Crystal, Symmetry, System, Method, Remark, Result
strontium iron niobate (Sr2FeNbO6), #14, "neutral Nb monovacancy (V(Nb)), 40-atom cell, from the pure elements", HSE, not the ground state; doubtful: it includes the strain energy of another functional's geometry, formation enthalpy 16.09 eV
Ca5Ag, #12, "(100) facet, 12.1 Å film", r2SCAN+rVV10, -, workfunction 2.99 eV
ScZrN2, #166, "(11-20) facet, 4.8 Å film", GGA-PBEsol, -, workfunction 2.63 eV
PdFeOTe, #129, -, GGA-PBEsol, without LO-TO splitting, maximum zone-center phonon frequency (no LO-TO splitting) 557 cm^-1
CaTaN2, #166, -, r2SCAN+SOC, -, DOS within ~0.2 eV of EF 0.324 states/eV per atom; average electron speed at the Fermi level 5.853 10⁵ m/s
calcium metagermanate perovskite, #62, -, DD-RSH-CAM, -, calculated largest energy gap near the Fermi level 5.368 eV; calculated highest occupied to lowest unoccupied eigenvalue gap 5.368 eV
InBiSe2, #160, "(11-20) facet, 4.2 Å film", HSE, -, surface energy γ 0.18 J m-2
silicon(IV) oxide (SiO2), #182, "Pd substitutional on Si (Pd(Si)), 1 in 12", HLE17, -, total spin magnetic moment of the cell 4 Bohr magnetons; maximum atom-resolved spin moment 1.690 Bohr magnetons
AgCu2AuSn2, Cmcm, "(010) surface, 18.9 Å film", r²SCAN, -, DOS within ~0.2 eV of EF 0.316 states/eV per atom
In3Ga4AsSb6, #1, -, HISS+SOC, -, calculated largest energy gap near the Fermi level 0.400 eV; calculated highest occupied to lowest unoccupied eigenvalue gap 0.400 eV
Ag5F6, #12, "(010) facet, 4.9 Å film", HSE, -, calculated E_gap 0.00 eV
InCdBr3, #62, "S substitutional on Br (S(Br)) (2-fold site), 1 in 24", r²SCAN, -, substitution energy 1.38 eV